monoclinic ZrNF (space group P2_1/c) by DFT (r2SCAN) => elastic tensor component C44 59.8 GPa, elastic tensor component C55 45.1 GPa, elastic tensor component C66 55.7 GPa, elastic tensor component C15 45.0 GPa, elastic tensor component C25 9.7 GPa, elastic tensor component C35 -27.2 GPa
trigonal Rb3As2Br9 (space group P-3m1) by r²SCAN+rVV10 => ⟨q_Bader⟩(Rb) 0.87 e, ⟨q_Bader⟩(As) 1.04 e, ⟨q_Bader⟩(Br) -0.52 e